| Formula | System | Functional | Remark | Result |
|---|---|---|---|---|
| gaseous TiF2(NH3)⁻ | doublet, anion of: amminedifluorotitanium | ωB97X-D3(BJ) | - | charge on the Ti atom from Hirshfeld population analysis (HPA) -0.05 e; Hirshfeld atomic charge of each F -0.36 e; Hirshfeld ligand charge q(NH₃) -0.24 e; net Hirshfeld spin population at the Ti site 1.48; Hirshfeld spin population on each F atom 0.01; Hirshfeld spin population on the NH3 ligand -0.49 |
| gaseous TiCl3(OCH2CF3)⁻ | doublet, anion of: trichloro(2,2,2-trifluoroethoxo)titanium | ωB97X-D3(BJ) | - | charge on the Ti atom from Hirshfeld population analysis (HPA) 0.34 e; minimum Hirshfeld charge on a single Cl atom -0.34 e; most positive Hirshfeld charge on a single Cl atom -0.32 e; Hirshfeld charge on the 2,2,2-trifluoroethoxo ligand -0.35 e; net Hirshfeld spin population at the Ti site 0.90; least positive Hirshfeld spin population of any chlorine atom 0.02 |
| gaseous TiCl3(OEt)⁺ | doublet, cation of: trichloro(ethoxo)titanium | ωB97X-D3(BJ) | the ion is at best metastable | charge on the Ti atom from Hirshfeld population analysis (HPA) 0.56 e; minimum Hirshfeld charge on a single Cl atom -0.01 e; most positive Hirshfeld charge on a single Cl atom 0.00 e; Hirshfeld fragment charge of the ethoxido ligand 0.45 e; net Hirshfeld spin population at the Ti site -0.01; least positive Hirshfeld spin population of any chlorine atom 0.00 |
| gaseous TiMeF2⁺ | singlet, cation of: difluoro(methyl)titanium | ωB97X-D3(BJ) | - | charge on the Ti atom from Hirshfeld population analysis (HPA) 1.12 e; total Hirshfeld charge of the methyl group 0.15 e; Hirshfeld atomic charge of each F -0.13 e |
| gaseous TiCl(NH2)2⁻ | triplet, anion of: diamidochlorotitanium | ωB97X-D3(BJ) | a ground state's spin is unsure | charge on the Ti atom from Hirshfeld population analysis (HPA) 0.12 e; charge on the Cl atom from Hirshfeld population analysis (HPA) -0.44 e; lowest Hirshfeld charge on a single amido ligand -0.35 e; highest Hirshfeld charge on an NH2 ligand -0.33 e; net Hirshfeld spin population at the Ti site 1.86; net Hirshfeld spin population at the Cl site 0.05 |
| gaseous TiCl4(PMe3)⁻ | doublet, anion of: tetrachloro(trimethylphosphine)titanium | ωB97X-D3(BJ) | - | charge on the Ti atom from Hirshfeld population analysis (HPA) 0.20 e; minimum Hirshfeld charge on a single Cl atom -0.37 e; most positive Hirshfeld charge on a single Cl atom -0.30 e; Hirshfeld charge on the trimethylphosphine ligand 0.07 e; net Hirshfeld spin population at the Ti site 0.89; Hirshfeld spin population on each Cl atom 0.03 |
| gaseous Ti(OMe)3 | name: trimethoxotitanium | ωB97X-D3(BJ) | - | charge on the Ti atom from Hirshfeld population analysis (HPA) 0.59 e; stockholder (Hirshfeld) charge per MeO ligand -0.20 e; net Hirshfeld spin population at the Ti site 0.98; Hirshfeld spin on each OCH3 ligand 0.01 |
| gaseous Ti(GeH3)Cl3⁺ | doublet, rearranged, cation of: trichloro(germyl)titanium | ωB97X-D3(BJ) | - | charge on the Ti atom from Hirshfeld population analysis (HPA) 0.63 e; minimum Hirshfeld charge on a single Cl atom -0.07 e; most positive Hirshfeld charge on a single Cl atom 0.03 e; net Hirshfeld spin population at the Ti site 0.98; least positive Hirshfeld spin population of any chlorine atom -0.01; maximum Hirshfeld net spin (α − β) at any one chlorine centre 0.02 |
| gaseous TiCp(OH)2⁻ | triplet, anion of: (cyclopentadienyl)dihydroxotitanium | ωB97X-D3(BJ) | a ground state's spin is unsure | charge on the Ti atom from Hirshfeld population analysis (HPA) 0.18 e; net Hirshfeld charge on the C₅H₅ ligand -0.41 e; net charge of each hydroxo group from Hirshfeld population analysis -0.38 e; net Hirshfeld spin population at the Ti site 1.68; Hirshfeld spin on Cp 0.23; sum of the O and H Hirshfeld spin populations in each hydroxo ligand 0.04 |
| gaseous Ti(iPr)(OMe)3 | name: isopropyltrimethoxotitanium | ωB97X-D3(BJ) | - | charge on the Ti atom from Hirshfeld population analysis (HPA) 0.59 e; Hirshfeld charge q(iPr) -0.11 e; stockholder (Hirshfeld) charge per MeO ligand -0.16 e |
| gaseous TiCl4(SMe2) | name: tetrachloro(dimethyl sulfide)titanium | ωB97X-D3(BJ) | - | charge on the Ti atom from Hirshfeld population analysis (HPA) 0.35 e; Hirshfeld atomic charge of each Cl -0.15 e; Hirshfeld charge on the dimethyl sulfide ligand 0.24 e |
| gaseous TiHF⁺ | doublet, cation of: fluorohydridotitanium | ωB97X-D3(BJ) | - | charge on the Ti atom from Hirshfeld population analysis (HPA) 1.22 e; charge on the H atom from Hirshfeld population analysis (HPA) -0.08 e; charge on the F atom from Hirshfeld population analysis (HPA) -0.14 e; net Hirshfeld spin population at the Ti site 1.02; net Hirshfeld spin population at the H site -0.01; net Hirshfeld spin population at the F site -0.01 |
| gaseous TiMe3⁻ | triplet, anion of: trimethyltitanium | ωB97X-D3(BJ) | a ground state's spin is unsure | charge on the Ti atom from Hirshfeld population analysis (HPA) 0.22 e; Hirshfeld charge on each CH3 ligand -0.41 e; net Hirshfeld spin population at the Ti site 1.85; sum of Hirshfeld atomic spin populations within each CH3 ligand 0.06 |
| gaseous Ti(MeCp)F3⁺ | doublet, cation of: trifluoro(methylcyclopentadienyl)titanium | ωB97X-D3(BJ) | - | charge on the Ti atom from Hirshfeld population analysis (HPA) 0.71 e; methylcyclopentadienyl ligand charge (Hirshfeld) 0.82 e; minimum Hirshfeld charge on a single F atom -0.18 e; most positive Hirshfeld charge on a single F atom -0.17 e; net Hirshfeld spin population at the Ti site 0.09; net spin on the CH₃C₅H₄ ligand in the Hirshfeld scheme 0.86 |
| gaseous TiBr4 | name: titanium tetrabromide | ωB97X-D3(BJ) | - | charge on the Ti atom from Hirshfeld population analysis (HPA) 0.30 e; Hirshfeld atomic charge of each Br -0.08 e |
| gaseous TiF4(NCMe) | name: (acetonitrile)tetrafluorotitanium | ωB97X-D3(BJ) | - | charge on the Ti atom from Hirshfeld population analysis (HPA) 0.71 e; Hirshfeld atomic charge of each F -0.23 e; Hirshfeld charge on the acetonitrile ligand 0.23 e |
| gaseous TiH3(SH)⁺ | doublet, rearranged, cation of: trihydrido(sulfanyl)titanium | ωB97X-D3(BJ) | - | charge on the Ti atom from Hirshfeld population analysis (HPA) 0.82 e; net Hirshfeld spin population at the Ti site 1.02 |
| gaseous TiF⁻ | triplet, anion of: titanium monofluoride | ωB97X-D3(BJ) | - | charge on the Ti atom from Hirshfeld population analysis (HPA) -0.61 e; charge on the F atom from Hirshfeld population analysis (HPA) -0.39 e; net Hirshfeld spin population at the Ti site 1.98; net Hirshfeld spin population at the F site 0.02 |
| gaseous Ti(NCO)(OMe)3⁺ | doublet, cation of: (isocyanato)trimethoxotitanium | ωB97X-D3(BJ) | - | charge on the Ti atom from Hirshfeld population analysis (HPA) 0.76 e; Hirshfeld charge on the isocyanato ligand -0.16 e; lowest net charge (Hirshfeld) on an individual methoxido ligand 0.01 e; highest sum of Hirshfeld atomic charges within one methoxide ligand 0.38 e; net Hirshfeld spin population at the Ti site -0.01; Hirshfeld spin population on the isocyanato ligand 0.00 |
| gaseous Ti(OMe)4⁻ | doublet, anion of: tetramethoxotitanium | ωB97X-D3(BJ) | - | charge on the Ti atom from Hirshfeld population analysis (HPA) 0.49 e; lowest net charge (Hirshfeld) on an individual methoxido ligand -0.39 e; highest sum of Hirshfeld atomic charges within one methoxide ligand -0.36 e; net Hirshfeld spin population at the Ti site 0.89; lowest single-ligand methoxide spin population (Hirshfeld analysis) 0.02; highest Hirshfeld spin density on a single methoxy group 0.03 |
| gaseous Ti(NEtMe)4⁻ | doublet, anion of: tetrakis(ethylmethylamido)titanium | ωB97X-D3(BJ) | - | charge on the Ti atom from Hirshfeld population analysis (HPA) 0.41 e; Hirshfeld charge on each ethylmethylamido ligand -0.35 e; net Hirshfeld spin population at the Ti site 0.88; Hirshfeld spin population on each ethylmethylamido ligand 0.03 |
| gaseous TiF2Cl⁺ | singlet, cation of: chlorodifluorotitanium | ωB97X-D3(BJ) | - | charge on the Ti atom from Hirshfeld population analysis (HPA) 1.12 e; Hirshfeld atomic charge of each F -0.11 e; charge on the Cl atom from Hirshfeld population analysis (HPA) 0.09 e |
| gaseous Ti(OtBu)3 | name: tris(tert-butoxo)titanium | ωB97X-D3(BJ) | - | charge on the Ti atom from Hirshfeld population analysis (HPA) 0.54 e; Hirshfeld charge on each tert-butoxo ligand -0.18 e; net Hirshfeld spin population at the Ti site 0.98; Hirshfeld spin population on each tert-butoxo ligand 0.01 |
| gaseous TiCpMe2⁻ | triplet, anion of: (cyclopentadienyl)dimethyltitanium | ωB97X-D3(BJ) | - | charge on the Ti atom from Hirshfeld population analysis (HPA) 0.21 e; net Hirshfeld charge on the C₅H₅ ligand -0.40 e; Hirshfeld charge on each CH3 ligand -0.40 e; net Hirshfeld spin population at the Ti site 1.69; Hirshfeld spin on Cp 0.22; sum of Hirshfeld atomic spin populations within each CH3 ligand 0.04 |
| gaseous Ti(NEtMe)⁻ | triplet, anion of: (ethylmethylamido)titanium | ωB97X-D3(BJ) | - | charge on the Ti atom from Hirshfeld population analysis (HPA) -0.55 e; Hirshfeld charge on the NEtMe ligand -0.45 e; net Hirshfeld spin population at the Ti site 1.96; integrated Hirshfeld spin density on the ethylmethylamido ligand 0.04 |
| gaseous TiF4(NCMe)⁺ | doublet, rearranged, cation of: (acetonitrile)tetrafluorotitanium | ωB97X-D3(BJ) | - | charge on the Ti atom from Hirshfeld population analysis (HPA) 0.95 e; minimum Hirshfeld charge on a single F atom -0.14 e; most positive Hirshfeld charge on a single F atom 0.04 e; net Hirshfeld spin population at the Ti site 0.04; least positive Hirshfeld spin population of any fluorine atom 0.01; maximum Hirshfeld net spin (α − β) at any one fluorine centre 0.04 |
| gaseous TiF2(NMe2)2 | name: bis(dimethylamido)difluorotitanium | ωB97X-D3(BJ) | - | charge on the Ti atom from Hirshfeld population analysis (HPA) 0.60 e; Hirshfeld atomic charge of each F -0.27 e; lowest net charge (Hirshfeld) on an individual dimethylamide ligand -0.05 e; highest charge on one dimethylamino ligand from Hirshfeld population analysis -0.01 e |
| gaseous TiBr3⁻ | triplet, anion of: titanium tribromide | ωB97X-D3(BJ) | - | charge on the Ti atom from Hirshfeld population analysis (HPA) 0.13 e; minimum Hirshfeld charge on a single Br atom -0.39 e; most positive Hirshfeld charge on a single Br atom -0.36 e; net Hirshfeld spin population at the Ti site 1.88; least positive Hirshfeld spin population of any bromine atom 0.02; maximum Hirshfeld net spin (α − β) at any one bromine centre 0.05 |
| gaseous TiClBr | name: bromochlorotitanium | ωB97X-D3(BJ) | - | charge on the Ti atom from Hirshfeld population analysis (HPA) 0.48 e; charge on the Cl atom from Hirshfeld population analysis (HPA) -0.25 e; charge on the Br atom from Hirshfeld population analysis (HPA) -0.23 e; net Hirshfeld spin population at the Ti site 1.97; net Hirshfeld spin population at the Cl site 0.02; net Hirshfeld spin population at the Br site 0.01 |
| gaseous Ti(OiPr)4⁺ | doublet, cation of: tetraisopropoxotitanium (TTIP) | ωB97X-D3(BJ) | - | charge on the Ti atom from Hirshfeld population analysis (HPA) 0.65 e; least positive Hirshfeld charge on one isopropoxo ligand -0.03 e; most positive Hirshfeld charge on one isopropoxo ligand 0.41 e; net Hirshfeld spin population at the Ti site 0.00; lowest Hirshfeld spin population on one isopropoxo ligand 0.00; highest Hirshfeld spin population on one isopropoxo ligand 0.96 |
| gaseous TiF3(OH)⁺ | doublet, cation of: trifluoro(hydroxo)titanium | ωB97X-D3(BJ) | - | charge on the Ti atom from Hirshfeld population analysis (HPA) 1.01 e; Hirshfeld atomic charge of each F -0.13 e; Hirshfeld charge on the OH ligand 0.37 e; net Hirshfeld spin population at the Ti site 0.02; Hirshfeld spin population on each F atom 0.01; Hirshfeld spin population on the hydroxo ligand 0.96 |
| gaseous TiH2Cl⁺ | triplet, rearranged, cation of: chlorodihydridotitanium | ωB97X-D3(BJ) | - | charge on the Ti atom from Hirshfeld population analysis (HPA) 0.92 e; Hirshfeld atomic charge of each H 0.10 e; charge on the Cl atom from Hirshfeld population analysis (HPA) -0.12 e; net Hirshfeld spin population at the Ti site 1.90; Hirshfeld spin population on each H atom 0.03; net Hirshfeld spin population at the Cl site 0.04 |